First-principles data

According to DFT-r2SCAN, AuS$_4$Ta$_2$ in Imm2 (remark: with most of the surface rearranged) has a Wulff shape elongation of 1.12, a flatness of the crystal's equilibrium form of 1.31, a dominant facet family's share of the equilibrium crystal shape (ECS) area of 33 %, a surface energy weighted by Wulff facet area fractions of 0.76 J m⁻², an energy of formation for a particle 5 nanometres in size of -0.876 eV per atom and a particle sphericity from the Wulff construction of 0.92.
At the DFT-r2SCAN level, Cu$_4$NaSb$_2$ in R$\bar{3}$m shows a Wulff shape elongation of 1, a flatness of the crystal's equilibrium form of 1.74, a dominant facet family's share of the equilibrium crystal shape (ECS) area of 32 %, a surface energy weighted by Wulff facet area fractions of 0.537 J m⁻², an energy of formation for a particle 5 nanometres in size of -0.040 eV per atom and a particle sphericity from the Wulff construction of 0.89.
At the r²SCAN+rVV10 level, orthorhombic CrCsO3Cl in Pnma, orthorhombic shows a Wulff shape elongation of 1.02, a flatness of the crystal's equilibrium form of 1, a dominant facet family's share of the equilibrium crystal shape (ECS) area of 27 %, a surface energy weighted by Wulff facet area fractions of 0.22 J m⁻², an energy of formation for a particle 5 nanometres in size of -1.920 eV per atom and a particle sphericity from the Wulff construction of 0.94.
According to DFT-r2SCAN, B$_6$Co$_{20}$Mn$_3$ in Fm$\bar{3}$m has a Wulff shape elongation of 1, a flatness of the crystal's equilibrium form of 1, a surface energy weighted by Wulff facet area fractions of 2.49 J m⁻², an energy of formation for a particle 5 nanometres in size of 0.056 eV per atom and a particle sphericity from the Wulff construction of 0.97.
According to DFT-r2SCAN, DyP$_2$Ru$_2$ in I4/mmm has a Wulff shape elongation of 1, a flatness of the crystal's equilibrium form of 1.49, a dominant facet family's share of the equilibrium crystal shape (ECS) area of 30 %, a surface energy weighted by Wulff facet area fractions of 1.61 J m⁻², an energy of formation for a particle 5 nanometres in size of -0.948 eV per atom and a particle sphericity from the Wulff construction of 0.93.
At the DFT-r2SCAN level, Co$_7$Ti$_6$ in R$\bar{3}$m shows a Wulff shape elongation of 1, a flatness of the crystal's equilibrium form of 1.036, a surface energy weighted by Wulff facet area fractions of 2.45 J m⁻², an energy of formation for a particle 5 nanometres in size of 0.020 eV per atom and a particle sphericity from the Wulff construction of 0.98.
According to DFT-r2SCAN, BeGa$_3$Ir$_4$ in P4/mmm has a Wulff shape elongation of 1, a flatness of the crystal's equilibrium form of 1, a dominant facet family's share of the equilibrium crystal shape (ECS) area of 66 %, a surface energy weighted by Wulff facet area fractions of 1.684 J m⁻², an energy of formation for a particle 5 nanometres in size of -0.318 eV per atom and a particle sphericity from the Wulff construction of 0.92.
According to DFT-r2SCAN, CaMn(CO3)2 in R-3 has a Wulff shape elongation of 1, a flatness of the crystal's equilibrium form of 1.325, a dominant facet family's share of the equilibrium crystal shape (ECS) area of 80 %, a surface energy weighted by Wulff facet area fractions of 0.53 J m⁻², an energy of formation for a particle 5 nanometres in size of -2.036 eV per atom and a particle sphericity from the Wulff construction of 0.86.
At the DFT-r2SCAN level, Ga$_2$O$_2$Sc$_5$ in Imma (remark: with most of the surface rearranged) shows a Wulff shape elongation of 1.04, a flatness of the crystal's equilibrium form of 1.003, a dominant facet family's share of the equilibrium crystal shape (ECS) area of 27 %, a surface energy weighted by Wulff facet area fractions of 1.17 J m⁻², an energy of formation for a particle 5 nanometres in size of -1.565 eV per atom and a particle sphericity from the Wulff construction of 0.95.
At the r²SCAN+rVV10 level, Ba$_3$Li$_4$Sn$_8$ in C2/m shows a Wulff shape elongation of 1.03, a flatness of the crystal's equilibrium form of 1.233, a dominant facet family's share of the equilibrium crystal shape (ECS) area of 27 %, a surface energy weighted by Wulff facet area fractions of 0.64 J m⁻², an energy of formation for a particle 5 nanometres in size of -0.469 eV per atom and a particle sphericity from the Wulff construction of 0.92.
At the DFT-r2SCAN level, GeNiPr in Pnma shows a Wulff shape elongation of 1.38, a flatness of the crystal's equilibrium form of 1.06, a dominant facet family's share of the equilibrium crystal shape (ECS) area of 50 %, a surface energy weighted by Wulff facet area fractions of 0.99 J m⁻², an energy of formation for a particle 5 nanometres in size of -0.531 eV per atom and a particle sphericity from the Wulff construction of 0.90.
According to r²SCAN+rVV10, BaAu2 in P6/mmm has a Wulff shape elongation of 1, a flatness of the crystal's equilibrium form of 1.22, a surface energy weighted by Wulff facet area fractions of 0.727 J m⁻², an energy of formation for a particle 5 nanometres in size of -0.608 eV per atom and a particle sphericity from the Wulff construction of 0.92.
According to DFT-r2SCAN, AlCOSc in R$\bar{3}$m has a Wulff shape elongation of 1.2, a flatness of the crystal's equilibrium form of 1, a dominant facet family's share of the equilibrium crystal shape (ECS) area of 44 %, a surface energy weighted by Wulff facet area fractions of 1.734 J m⁻², an energy of formation for a particle 5 nanometres in size of -1.748 eV per atom and a particle sphericity from the Wulff construction of 0.90.
At the DFT-r2SCAN level, CoGeMn in Pnma shows a Wulff shape elongation of 1.07, a flatness of the crystal's equilibrium form of 1.14, a dominant facet family's share of the equilibrium crystal shape (ECS) area of 39 %, a surface energy weighted by Wulff facet area fractions of 1.54 J m⁻², an energy of formation for a particle 5 nanometres in size of -0.062 eV per atom and a particle sphericity from the Wulff construction of 0.94.
According to DFT-r2SCAN, GeMn$_3$Ti$_2$ in P6$_3$/mmc has a Wulff shape elongation of 1.1, a flatness of the crystal's equilibrium form of 1, a dominant facet family's share of the equilibrium crystal shape (ECS) area of 45 %, a surface energy weighted by Wulff facet area fractions of 1.79 J m⁻², an energy of formation for a particle 5 nanometres in size of -0.096 eV per atom and a particle sphericity from the Wulff construction of 0.97.
At the DFT-r2SCAN level, Al$_4$Zn$_5$ in I4/mmm shows a Wulff shape elongation of 1, a flatness of the crystal's equilibrium form of 1.01, a surface energy weighted by Wulff facet area fractions of 0.743 J m⁻², an energy of formation for a particle 5 nanometres in size of 0.133 eV per atom and a particle sphericity from the Wulff construction of 0.91.
According to r²SCAN+rVV10, CsSe$_3$YZn in Cmcm has a Wulff shape elongation of 1.18, a flatness of the crystal's equilibrium form of 1.323, a dominant facet family's share of the equilibrium crystal shape (ECS) area of 42 %, a surface energy weighted by Wulff facet area fractions of 0.46 J m⁻², an energy of formation for a particle 5 nanometres in size of -1.551 eV per atom and a particle sphericity from the Wulff construction of 0.88.
According to r²SCAN+rVV10, HgLu$_3$Sn$_6$ in Cmmm has a Wulff shape elongation of 1.05, a flatness of the crystal's equilibrium form of 1.01, a dominant facet family's share of the equilibrium crystal shape (ECS) area of 24 %, a surface energy weighted by Wulff facet area fractions of 1.013 J m⁻², an energy of formation for a particle 5 nanometres in size of -0.298 eV per atom and a particle sphericity from the Wulff construction of 0.95.
At the DFT-r2SCAN level, Fe$_5$Ni in Cmmm shows a Wulff shape elongation of 1, a flatness of the crystal's equilibrium form of 1.02, a surface energy weighted by Wulff facet area fractions of 2.502 J m⁻², an energy of formation for a particle 5 nanometres in size of 0.181 eV per atom and a particle sphericity from the Wulff construction of 0.96.
At the r²SCAN+rVV10 level, GeNbTe$_6$ in C2/m shows a Wulff shape elongation of 1.33, a flatness of the crystal's equilibrium form of 1.732, a dominant facet family's share of the equilibrium crystal shape (ECS) area of 29 %, a surface energy weighted by Wulff facet area fractions of 0.29 J m⁻², an energy of formation for a particle 5 nanometres in size of -0.155 eV per atom and a particle sphericity from the Wulff construction of 0.83.
At the DFT-r2SCAN level, Eu3Au in Pnma shows a Wulff shape elongation of 1.1, a flatness of the crystal's equilibrium form of 1.07, a surface energy weighted by Wulff facet area fractions of 0.63 J m⁻², an energy of formation for a particle 5 nanometres in size of -0.322 eV per atom and a particle sphericity from the Wulff construction of 0.96.
At the DFT-r2SCAN level, CeN$_6$Nb$_2$Sr$_2$ in I4/mmm shows a Wulff shape elongation of 1, a flatness of the crystal's equilibrium form of 1.64, a dominant facet family's share of the equilibrium crystal shape (ECS) area of 38 %, a surface energy weighted by Wulff facet area fractions of 1.07 J m⁻², an energy of formation for a particle 5 nanometres in size of -1.319 eV per atom and a particle sphericity from the Wulff construction of 0.88.
At the r²SCAN+U level, α-gallium trifluoride shows a Wulff shape elongation of 1.05, a flatness of the crystal's equilibrium form of 1, a dominant facet family's share of the equilibrium crystal shape (ECS) area of 28 %, a surface energy weighted by Wulff facet area fractions of 0.88 J m⁻², an energy of formation for a particle 5 nanometres in size of -2.840 eV per atom and a particle sphericity from the Wulff construction of 0.96.
According to DFT-r2SCAN, In$_3$O$_2$Sr$_7$ in Cmmm has a Wulff shape elongation of 1.04, a flatness of the crystal's equilibrium form of 1.08, a dominant facet family's share of the equilibrium crystal shape (ECS) area of 22 %, a surface energy weighted by Wulff facet area fractions of 0.643 J m⁻², an energy of formation for a particle 5 nanometres in size of -1.162 eV per atom and a particle sphericity from the Wulff construction of 0.94.